DFT results

transition-state theory on rev-vdW-DF2//r2SCAN+rVV10 predicts that the reaction O-H* + Hf(NMe2)4 → O-Hf(NMe2)3* + HNMe2 (Hf(NMe2)4 = tetrakis(dimethylamido)hafnium) at a full inhibitor layer of trimethoxy(propyl)silane (bound by Si(nPr)(OMe)3 + H* → SiC5H13O2* + CH4O; 1.8 per nm²), less one molecule per cell, on TiN(111) with a full monolayer of O at the next-layer N lattice sites and 1/3 ML H bonded to O (1.62 nm² cell, gas at 10 Pa) (remark: not checked against measurements; an upper limit; with estimated vibrations) has a lg of the reactive collision probability at the surface at 250 °C of 0.0.

transition-state theory on optB88-vdW//r2SCAN+rVV10 gives the reaction MoCl5 → MoCl4* + Cl* at a full inhibitor layer of 1,2,4-triazole (bound by triazole → C2H3N3*; 2.6 per nm²) on bare Mo(110) (1.54 nm² cell, gas at 10 Pa) (remark: not checked against measurements; an upper limit; with estimated vibrations) a lg of the reactive collision probability at the surface at 400 °C of 0.0.